Calculated properties

crystal & symmetry & case & method & remark & result \\
\hline
Co + Bi system (two neutral atoms in free space) & - & most stable electronic state found & scalar-relativistic r2SCAN & - & highest occupied orbital energy (0.8 Å apart) -4.83 eV; highest occupied orbital energy (0.9 Å apart) -5.71 eV; highest occupied orbital energy (1 Å apart) -5.58 eV; highest occupied orbital energy (1.1 Å apart) -4.92 eV; highest occupied orbital energy (1.2 Å apart) -5.12 eV; highest occupied orbital energy (1.3 Å apart) -4.62 eV \\
rhombohedral YOF & - & substitutional tungsten on the yttrium site (W_{Y}), chemical potentials referenced to the elemental phases & rev-vdW-DF2 with HSE06 band edges & not checked against measurements & formation energy with Fermi level in mid gap 7.13 eV; most stable charge with Fermi level in mid gap 2 e \\
wurtzite Al0.75Sc0.25N with C and O substituting for 2.08% and 2.08% of the anions, respectively & - & unstressed, disorder represented by a single Al36Sc12CN46O quasirandom cell & HSE06 & the same calculation in r2SCAN+rVV10 missed its lab check & optical permittivity perpendicular to c 4.61; optical permittivity along c 4.89 \\
reaction HSO2(g) → S(O)H(g) + O(g) & - & - & PBE0-D3(BJ)//ωB97X-D3(BJ) & not checked against measurements & bond dissociation energy at 0 K 3.81 eV \\
SnSc3B & Pm-3m & geometry optimized at the r²SCAN level & r2SCAN & - & ballistic conductance per area (across the (001) plane) 0.125 ×10¹⁵ S/m²; ballistic conductance per area (across the (110) plane) 0.124 ×10¹⁵ S/m²; ballistic conductance per area (across the (111) plane) 0.128 ×10¹⁵ S/m² \\
Bi3PbIn4 & I4/mcm & geometry optimized at the r²SCAN level & PBEsol + Boltzmann transport with a constant mean free path & the same calculation in r2SCAN missed its lab check; without dispersion, so weakly bound layers or chains may lie too far apart; so anisotropic that a polycrystal's value can lie far from the mean & apparent carrier density from the size of the mean Hall coefficient at 295 K 0.892 ×10²² cm⁻³; Hall mobility at 295 K per nm of mean free path 3.09 cm²/(V s) \\
tetragonal (P42/nmc) HfO2 & - & clamped to the polar phase's (111) plane at -1% biaxial strain, in its own lowest orientation & r2SCAN+rVV10 & - & density 10.659 g/cm³; effective polar phonon frequency 104 cm-1 \\
CoCp(CO)2 adsorbed on Si(100)-(2×1), with one F on each dimer atom & - & coverage 0.85 per nm², reacted: 1 of its O on 1 Si, 1 of its C on 1 Si, inserted into a surface bond, and in the surface 1 Si-Si bond opened & r2SCAN+rVV10 & not checked against measurements; other products may be lower & reactive adsorption energy from the gas (negative if exothermic) -0.73 eV \\
tetragonal (P42/nmc) Hf0.5Zr0.5O2 with Er on 6.25% of the cation sites and compensating vacancies on 1.56% of the O sites & - & clamped to the polar phase's (111) plane at 0% biaxial strain, in its own lowest orientation, one quasi-random Hf15Zr15Er2O63 cell & r2SCAN+rVV10 & - & mean Bader charge of Er 2.23 e; mean Bader charge of Hf 2.73 e; mean Bader charge of Zr 2.70 e; mean Bader charge of O -1.36 e \\
amorphous TiO2 with 4.1 OH per 100 Å² of surface & - & bis(ethylcyclopentadienyl)ruthenium adsorbed on a full inhibitor layer of acetic acid (bound by AcOH + OH* → C2H3O2* + H2O; 4.1 per nm²), supercell area of 1.46 nm² & r2SCAN+rVV10 & one patch of a glass that a learned potential made & shortest distance from the molecule's H to an inhibitor's O 2.40 Å; height of the precursor's Ru above the undisturbed layer's top heavy atom 0.0 Å; net Bader charge of the adsorbed molecule 0.02 e \\
surface reaction Ru(OH)* + H* = Ru* + H2O* on the (10-11) facet of Ru & - & - & rev-vdW-DF2 & this method puts whole depositions too far uphill & reaction energy (each species adsorbed separately) 0.99 eV \\
TiSi2 & Fddd & dissolved Co, rich limits set by the pure elements or spontaneous vacancies, ignoring other compounds & optB86b-vdW on r2SCAN geometries & not checked against measurements & equilibrium activation energy of diffusion as an interstitial, from its most stable site (Ti-rich) 1.95 eV; equilibrium activation energy of diffusion as an interstitial, from its most stable site (Si-rich) 2.43 eV \\
elementary step SiCl2N(CH3)2* → N(CH3)2* + SiCl2* on NiSi(111) with mixed Ni/Si termination & - & - & harmonic transition-state theory on RPBE//rev-vdW-DF2 & - & log10 of the forward rate constant in s⁻¹ (200 °C) 6.5; log10 of the forward rate constant in s⁻¹ (300 °C) 7.8; log10 of the forward rate constant in s⁻¹ (400 °C) 8.7; log10 of the backward rate constant in s⁻¹ (300 °C, per site at unit coverages) 3.5 \\
Sr + Pd system (two neutral atoms in free space) & - & lowest electronic state found, relative to the separated-atom limit & scalar-relativistic ωB97M-V & not checked against measurements & interaction energy (0.7 Å apart) 866.6 eV; interaction energy (0.8 Å apart) 526.4 eV; interaction energy (0.9 Å apart) 316.8 eV; interaction energy (1 Å apart) 192.5 eV; interaction energy (1.1 Å apart) 119.2 eV; interaction energy (1.2 Å apart) 74.72 eV \\
a-Al2O3 functionalized with OH at 7.2 groups/nm² & - & surface Al atom (bonded to 4 O, and to Cl of the adsorbate; 1.5 Å below the adsorbate-free surface's top heavy atom) beside reacted SiHCl3 (split into Cl2H2OSi (with OH from the slab, with no bond to the surface) and Cl (on Al)), 0.90 nm⁻² coverage & PBEsol ΔSCF on r2SCAN+rVV10 geometries & its lab check passed, but had no case like this; one small patch, and a learned potential made the glass; the surface is metastable, as it has a lower form; other products may be lower & core-level Al 2p3/2 binding-energy shift (relative to the substrate's own line) 0.10 eV \\
oxidation of the Ge–Si bond in GeH2(SiH3)-SiH3 (a cluster model of SiGe) by aqueous H2O2 in the presence of HF & - & concerted oxidation pathway, 3 extra explicit waters, 1 mol L⁻¹ pre-associated etchant & LC-ωPBE-D3(BJ)/SMD//B3LYP-D4 & this method missed its lab check; the change with temperature is unreliable; ωB97M-V's barriers for Ge and SiGe are far above those from measured etch rates & log10 of the Eyring rate per bond in s⁻¹ (80 °C, 1 mol/L of preassociated etchant) -8.4 \\